A Zr_Sc center (12-fold site) in Y₂Sc₂O in P4/mmm (site fraction 1/12) was studied in r2SCAN+SOC, where its DOS near EF (about ±0.4 eV) equals 1.051 states/eV per atom.

a (0 1 0)-oriented Rb₂Au₂SeTe surface in Amm2 (thickness t = 10.5 Å) was studied in HSE06 (remark: doubtful: the cells may differ in a second way, such as a distortion that only some of them made, so their differences needn't come from the stated change), where its E_vac − E_VBM equals 4.69 eV.

Within HSE06, MoAl₅ in P6₃22 is found to have a DOS near EF (about ±0.4 eV) of 0.153 states/eV per atom.

A Hf_W center in tungsten hemiboride (W₂B) in I4/mcm (site fraction 1/16) was studied in HISS, where its DOS near EF (about ±0.4 eV) equals 0.360 states/eV per atom.

Within HSE06, a (1 1 0)-oriented FrZnI₃ surface in Cmc2₁ (thickness t = 14.5 Å) is found to have a theoretical lowest direct bandgap of 4.226 eV.

Within r2SCAN+D3(BJ), MgScCu₂Ga₂ in P3̄m1 is found to have a ΔHf of -0.40 eV/atom.

A neutral Ga_Hf center (site 1 of 2) in Hf₂GaN in R3m (28-atom cell, μi = μi(pure element)) was studied in r2SCAN+SOC, where its formation enthalpy equals 2.78 eV.

Within rVV10, an isolated sheet of NbW₄S₅Se₅ in Cm (2 ML) (remark: doubtful) is found to have a vacuum work function of 5.64 eV.